Crystal; Space group; Case; Method; Remark; Result; observed
TaHf2S2Se4; Cm; -; r²SCAN+D3(BJ); -; volume per atom 23.1 Å3/atom; -
Cd7STe6; R3m; +0.5% biaxial strain in the (0001) plane; DFT (r2SCAN); -; "energy difference ΔE with respect to the unstrained lattice 0.260 meV/atom; direction-averaged in-plane stress σ_ip (positive for tension) 0.363 GPa"; -
Co2Cu2Ni3 intermetallic; R3m; -; SevenNet-l3i5 (machine-learned potential); -; formation energy 0.01 eV/atom; -
ZnMg3STe3; R3m; -; PET-OMat-S (machine-learned potential); -; "Voigt–Reuss–Hill shear modulus 15.00 GPa; E_VRH 39.98 GPa; second-order elastic constant C11 64.74 GPa; second-order elastic constant C12 32.60 GPa; second-order elastic constant C13 25.11 GPa; second-order elastic constant C33 64.28 GPa"; -
MnCoPt6Ni6; Cm; -; MACE-MPA-0 (machine-learned potential); -; frequency of the lowest Γ-point optical mode (negative values denote imaginary frequencies) 41.77 cm^-1; -
TiV3In2C2; P3m1; -; SevenNet-0 (machine-learned potential); -; volume per atom 13.8 Å3/atom; -
GdCuSi; P63/mmc; -; mBEEF; -; "DOS within ~0.2 eV of E_F 0.339 states/eV per atom; spin polarization near the Fermi level 60.23 %; highest spin magnetic moment among all atomic sites 6.910 Bohr magnetons"; -
La2AlSi; Amm2; -4.5% biaxial strain in the (010) plane; optB88-vdW; -; volume per atom 26.3 Å3/atom; -
Mn3CoPd2 intermetallic; P4/mmm; -; PET-OMat-S (machine-learned potential); -; frequency of the lowest Γ-point optical mode (negative values denote imaginary frequencies) 96.92 cm^-1; -
Ir7Ge3Si; P-6m2; -; DFT (PBEsol); doubtful: it relaxed to a cell whose proportions differ from the given one's by over 8%; volume per atom 14.9 Å3/atom; -
Hf2MnCo3 intermetallic; R-3m; -; DFT (r2SCAN); -; total magnetic moment per atom 0.91 Bohr magnetons per atom; -
MoTiS2Te2; P-6m2; -; r²SCAN+rVV10; -; "theoretical density 5.749 g cm⁻³; average nearest-neighbor distance ⟨d_NN⟩ 2.591 Å; lattice parameter a 3.439 Å; c-axis lattice parameter 13.06 Å; ⟨d⟩ from the Ti site to its 6 NNs 2.473 Å"; -
Ta4CoRh intermetallic; F-43m; -; TPSS; "not the ground state; doubtful: it includes the strain energy of another functional's geometry"; formation energy 0.57 eV/atom; -
Sr2MgBi2 intermetallic; Cmc21; -; BLYP; doubtful: it includes the strain energy of another functional's geometry; formation energy -0.87 eV/atom; -
Mn4Pd8MgZnBi2; C2/m; -; hybrid DFT (HSE06); -; "DOS within ~0.4 eV of E_F 0.269 states/eV per atom; spin polarization near the Fermi level -4.91 %; highest spin magnetic moment among all atomic sites 4.503 Bohr magnetons"; -
CdPbP2 (cadmium lead phosphide); P-4m2; -; SevenNet-l3i5 (machine-learned potential); -; formation energy 0.09 eV/atom; -
Zr2TiCo3Cu6 intermetallic; Fmmm; -1.6% biaxial strain in the (001) plane; hybrid DFT (HSE06); -; computed band gap 0.00 eV; -
Si5C2Ge3; R3m; -; MACE-MPA-0 (machine-learned potential); without LO-TO splitting; ω_max(Γ) 678 cm^-1; -
SrFe2O6; P-31m; -; hybrid DFT (HSE06); not the ground state; computed band gap 2.37 eV; -
hafnium nitride (HfN); P63/mmc; started as NiAs type; MACE-MPA-0 (machine-learned potential); -; formation energy -1.44 eV/atom; HfN (B1, Fm-3m): formation enthalpy = -88.2 kcal/mol, or -1.91 eV/atom (298 K)
Ba2Bi2O5; Ima2; -; DFT-LDA; -; average electron effective mass 0.75 m_e; -
CrMnPt6 intermetallic; P4/mmm; -; WC; -; "DOS within ~0.2 eV of E_F 1.151 states/eV per atom; spin polarization near the Fermi level 48.67 %; highest spin magnetic moment among all atomic sites 3.873 Bohr magnetons"; -
LiSr2AgO4 (lithium strontium silver oxide); P4/mmm; -; DFT (r2SCAN); doubtful; direction-averaged hole mass m_h (harmonic mean) 1.016 m_e; -
Co3Al2B2; Cmmm; -; DFT (r2SCAN); -; θ_D from the mean sound velocity 644.9 K; -
Hf3InN2; P63/mmc; at 16 GPa; BEEF-vdW; -; computed band gap 0.00 eV; -
Mg3PN3; P63/mmc; -; DFT (PBEsol); -; "Voigt–Reuss–Hill shear modulus 45.93 GPa; E_VRH 119.6 GPa; second-order elastic constant C11 132.2 GPa; second-order elastic constant C12 85.37 GPa; second-order elastic constant C13 71.19 GPa; second-order elastic constant C33 193.4 GPa"; -
In4CdP4S; R3m; +2% biaxial strain in the (0001) plane; hybrid DFT (HSE06); -; ε_zz (z normal to the (0001) plane) -1.202 %; -
B2ClBr5; Pm; -; r²SCANh; -; computed band gap 5.02 eV; -
Ta6HfRu; Fmmm; -; DFT (PBEsol); -; computed band gap 0.00 eV; -
LiHfPtGa intermetallic; F-43m; -; rSCAN; -; "direction-averaged hole mass m_h (harmonic mean) 0.569 m_e; median photon energy hν for optical transitions 3.550 eV"; -
ZrNb2S4Te2; P-3m1; -; rev-vdW-DF2; -; computed band gap 0.00 eV; -
Ru3PtNi2; Pmma; -; PBEsol+DMFT; -; "max. long-lived d moment (PM state) 0.260 Bohr magnetons; largest instantaneous d-electron local moment 1.598 Bohr magnetons; mass enhancement m*/m 1.357"; -